| compound | space group | case | theory | remark | energy of formation [eV] |
|---|---|---|---|---|---|
| Sr2Sb2O2S3 | C2/m | neutral Sb interstitial, 27-atom cell, from the pure elements | AM05 | doubtful: it includes the strain energy of another functional's geometry | 3.1 |
| monoclinic Ca<sub>3</sub>Au<sub>4</sub>Ge<sub>2</sub> | C2/m | neutral Au-site vacancy (V<sub>Au</sub>) (9-fold site), 36-atom supercell, referenced to the pure elements | PET-OMat-S (machine-learned potential) | - | 1.3 |
| monoclinic Cu<sub>5</sub>Ge | C2/m | neutral Cu-site vacancy (V<sub>Cu</sub>) (site 1 of 3), supercell size: 36 atoms, chemical potential limit: Cu-rich | BEEF-vdW | doubtful: it includes the strain energy of another functional's geometry | 0.6 |
| orthorhombic NbPtPd<sub>4</sub> | Cmmm | neutral Pt-site vacancy (V<sub>Pt</sub>), 36-atom supercell, referenced to the pure elements | DFT (r2SCAN) | - | 1.8 |
| rhombohedral BaSrPtZn | R3m | neutral antisite Ba on the Sr sublattice (Ba<sub>Sr</sub>), 28-atom supercell, referenced to the pure elements | DFT (r2SCAN) | - | 0.1 |
| rhombohedral MnFeBr<sub>4</sub> | R-3m | neutral H at an interstitial site (H<sub>i</sub>), 24-atom supercell, referenced to the pure elements | r²SCAN+rVV10 | doubtful: the cell, or its vacuum, may be too small for this result | 1.1 |
| cubic HfCrFeAl | F-43m | neutral B at an interstitial site (B<sub>i</sub>), 32-atom supercell, referenced to the pure elements | SCAN+rVV10 | doubtful: it includes the strain energy of another functional's geometry | 2.9 |
| tetragonal BaIn<sub>2</sub>Te<sub>4</sub> | P4/nbm | neutral Te-site vacancy (V<sub>Te</sub>), 28-atom supercell, referenced to the pure elements | DFT (r2SCAN) | - | 2.0 |
| KPbP | P63mc | neutral Pb vacancy, 24-atom cell, from the pure elements | hybrid DFT (HSE06) | doubtful: it includes the strain energy of another functional's geometry | 3.0 |
| tetragonal K<sub>2</sub>Sc<sub>2</sub>As<sub>2</sub>O | I4/mmm | neutral O-site vacancy (V<sub>O</sub>), 35-atom supercell, referenced to the pure elements | SevenNet-l3i5 (machine-learned potential) | - | 5.3 |
| tetragonal BaRu<sub>2</sub>BP | I4mm | neutral antisite Ru on the P sublattice (Ru<sub>P</sub>), 25-atom supercell, referenced to the pure elements | DFT (PBEsol) | - | 5.5 |
| monoclinic MgZnSe<sub>2</sub> | Cm | neutral O at an interstitial site (O<sub>i</sub>), 24-atom supercell, referenced to the pure elements | hybrid DFT (HSE06) | doubtful: it includes the strain energy of another functional's geometry | -0.5 |
| rhombohedral Zr<sub>3</sub>N | R-3c | neutral Zr-site vacancy (V<sub>Zr</sub>), supercell size: 32 atoms, chemical potential limit: N-rich | MS0 | doubtful: it includes the strain energy of another functional's geometry | 2.3 |
| cubic W<sub>3</sub>Ag | Pm-3m | neutral antisite Ag on the W sublattice (Ag<sub>W</sub>), supercell size: 32 atoms, chemical potential limit: W-rich | DFT (r2SCAN) | - | -1.4 |
| In2GaAl2As5 | Imm2 | neutral Li interstitial, 30-atom cell, from the pure elements | MACE-MPA-0+D3(BJ) (machine-learned potential) | - | -0.4 |
| Sc2ZnSnN4 | Pm | neutral N vacancy (next to 3 Sc and 1 Sn), 32-atom cell, from the pure elements | DFT (r2SCAN) | - | 3.0 |
| monoclinic WMo<sub>3</sub>S<sub>4</sub>Te<sub>4</sub> | Cm | neutral antisite W on the Te sublattice (W<sub>Te</sub>) (site 1 of 4), 24-atom supercell, referenced to the pure elements | hybrid DFT (HSE06) | doubtful: it includes the strain energy of another functional's geometry | 5.0 |
| MnSnIn4S8 | R3m | neutral S interstitial, 28-atom cell, from the pure elements | TM | not the ground state; doubtful: it includes the strain energy of another functional's geometry | 0.3 |
| triclinic cadmium diphosphate | P-1 | neutral P-site vacancy (V<sub>P</sub>) (site 2 of 2), 44-atom supercell, referenced to the pure elements | N12 | doubtful: it includes the strain energy of another functional's geometry | 11.6 |
| orthorhombic Ti<sub>5</sub>Ta<sub>2</sub>Nb | Fmm2 | neutral Ti-site vacancy (V<sub>Ti</sub>) (site 1 of 3), 32-atom supercell, referenced to the pure elements | hybrid DFT (HSE06) | doubtful: it includes the strain energy of another functional's geometry | 2.6 |
| orthorhombic InGa<sub>2</sub>As<sub>3</sub> | Pmm2 | neutral Ga-site vacancy (V<sub>Ga</sub>) (site 3 of 3), 24-atom supercell, referenced to the pure elements | MS0 | doubtful: it includes the strain energy of another functional's geometry | 3.3 |
| InAl6Sb7 | R3m | neutral Sb vacancy (site 6 of 7), 42-atom cell, from the pure elements | r²SCAN+D3(BJ)-ATM | doubtful: it includes the strain energy of another functional's geometry | 4.0 |
| tetragonal Ni<sub>3</sub>CuAl<sub>2</sub> | P4/mmm | neutral Ni-site vacancy (V<sub>Ni</sub>) (next to 4 Al, 4 Cu and 6 Ni), 24-atom supercell, referenced to the pure elements | BLYP | doubtful: it includes the strain energy of another functional's geometry | 0.3 |
| tetragonal ZnMnAsO | P4/nmm | neutral antisite As on the Mn sublattice (As<sub>Mn</sub>), 32-atom supercell, referenced to the pure elements | DFT (PBEsol) | - | 1.9 |